First-principles data

| Crystal | Space group | Method | Calculated E$_{gap}$ [eV] |
|---|---|---|---|
| CrN | #59 | r2SCAN | 0.00 |
| CdNpO2(TeO3)2 | C2/m | HSE06 | 3.34 |
| La3O3Cl | R-3 | HSE06 | 0.96 |
| BaPdPtBi$_{2}$ | #11 | HSE06 | 0.00 |
| SrCaZnAs$_{2}$ | #36 | HSE06 | 1.32 |
| RhPd14Sb | Amm2 | HSE06 | 0.00 |
| BiAl2Te4 | P4/nnc | HSE06 | 2.13 |
| Y4Te3S4 | C2/m | HSE06 | 2.08 |
| CH5N5O6PbS | P-1 | HSE06 | 3.95 |
| K3Na2CuF9 | P21/m | HSE06 | 0.00 |
| Ti$_{2}$Ni$_{4}$Al$_{3}$ | #164 | r2SCAN | 0.00 |
| Ba8Bi4Zr3O24 | I4/mmm | HSE06 | 3.21 |